Computed values

Crystal, Space group, Case, Method, Remark, Result
vapor-phase conversion of Pt(CH₃)₂ and N₂O to PtO(CH₃)₂ and N₂ via oxygen transfer, -, -, transition-state theory with Eckart tunneling on r2SCAN-D4//ωB97X-D3(BJ), the same calculation in ωB97M-V missed its lab check on rates, "log10 k at 100 °C (high-pressure limit, k in cm³ molecule⁻¹ s⁻¹) -23.5; log10 k at 200 °C (high-pressure limit, k in cm³ molecule⁻¹ s⁻¹) -21.2; log10 k at 300 °C (high-pressure limit, k in cm³ molecule⁻¹ s⁻¹) -19.6; log10 k at 400 °C (high-pressure limit, k in cm³ molecule⁻¹ s⁻¹) -18.5"
intermetallic Al₃Sc, #221, "substitutional Ga on the Sc sublattice at an anti-phase boundary on (111), one half-crystal displaced by 1/2[1-10] relative to the other", r2SCAN (VASP), -, V_rel (far from the fault) 0.7 Å3
gaseous InCl2(NEtMe)⁻, -, "doublet, anion of: dichloro(ethylmethylamido)indium", ωB97X-D3(BJ), -, zero-point energy correction 3.026 eV
a-SiO₂ (4.1 OH/nm²), -, "reaction O-H* + Ti(NMe2)4 → O-Ti(NMe2)3* + HNMe2 (Ti(NMe2)4 = tetrakis(dimethylamido)titanium) at a full inhibitor layer of acetic acid (bound by AcOH + OH* → C2H3O2* + H2O; 3.4 per nm²), less one molecule per cell,, at a gas pressure of 10 Pa, in a 1.45 nm² simulation cell", transition-state theory on rev-vdW-DF2//r2SCAN+rVV10, "not checked against measurements; from a constrained structure, not a true saddle; one patch of a glass that a learned potential made; the slab has a lower form; with estimated vibrations", log10[k(250 °C)/s⁻¹] for the adsorbed precursor state reacting 10.1; log10 of the backward rate constant (s⁻¹) at 250 °C 6.1; log10 of the probability of reaction per gas-surface collision at 250 °C -3.0
gallium arsenide (GaAs), #216, "under uniaxial tension along [111], all other stress components relaxed", r²SCAN, not checked against measurements, engineering strain corresponding to the ideal tensile strength 15 %
ZrCl₄ on Si(111) terminated by one H atom per surface Si atom, -, "non-dissociative adsorption, θ = 0.87 nm⁻²", r2SCAN+rVV10, -, shortest bond from adsorbate Zr to surface H 2.59 angstrom; largest change in Zr–Cl bond distance upon adsorption 0.011 angstrom
CHCHCC/Cu(111) adsorption system, -, -, rev-vdW-DF2, -, shortest C–Cu bond length between adsorbate and surface 1.92 angstrom; max. C-C bond length (adsorbate) 1.42 angstrom; C-H bond length of the adsorbed species 1.10 angstrom
CuAu, P4/mmm, slip by 1/6[11-2] on (111), r²SCAN, -, magnitude of the slip displacement vector 1.518 angstrom